Computed values

Compound, Symmetry, Theory, Remark, Energy of formation [eV/atom]
monoclinic ordered Zr₀.₅Ti₀.₅N, "Cm, no. 8", GGA-PBEsol, -, -1.88
monoclinic BiIn₂GaTe₆, "Cm, no. 8", r²SCAN+D3(BJ), -, -0.32
BaGa4O7, Pmn21, SevenNet-l3i5 (machine-learned potential), -, -2.06
monoclinic Pb₂Sn₃O₈, "C2/m, no. 12", revTPSS, -, -1.61
orthorhombic Ti₄V₂Ge₅, "Ibam, no. 72", GGA-PBEsol, -, -0.69
tetragonal CaCdZnSi₂, "I4̄m2, no. 119", GGA-PBEsol, -, -0.23
Mn4Rh4Ir3PtSi4, P-43m, HSE, doubtful: it includes the strain energy of another functional's geometry, -0.78
AgPS2, P4mm, PBEsol+D3, -, -0.17
hexagonal YNi₃Si₂, "P6/mmm, no. 191", MACE-MPA-0 (machine-learned potential), -, -0.73
rhombohedral Sc₄CoZnAlGa, "R3m, no. 160", PET-OMat-S (machine-learned potential), -, -0.45
monoclinic Au₅Si, "C2/m, no. 12", SevenNet-l3i5 (machine-learned potential), -, 0.03
cubic Ti₄IrRh₃As₄, "P4̄3m, no. 215", GGA-PBEsol, -, -0.89